Q: What does DFT (PBE) give for monoclinic Ga₂In₂SbAs₃ in Pm?
A: The average distance from Sb to its 4 nearest neighbors is 2.724 Å and the average distance from As to its 4 nearest neighbors is 2.615 Å.

Q: What does DFT (PBEsol) give for CsCl-type AlNi?
A: The density of states within about 0.2 eV of the Fermi energy is 0.426 states/eV per atom.

Task: estimate the WC result for orthorhombic Ge₃Si₇ in Imm2 (remark: doubtful: it includes the strain energy of another functional's geometry).
Answer: heat of formation 0.02 eV atom⁻¹

Task: estimate the DFT (PBE) result for a neutral zinc-site vacancy in L10 ZnNi (under +3% of biaxial strain in the (001) plane, 32-atom cell).
Answer: average outward displacement of the defect's nearest neighbors -0.033 Å and largest host-atom relaxation distance 0.039 Å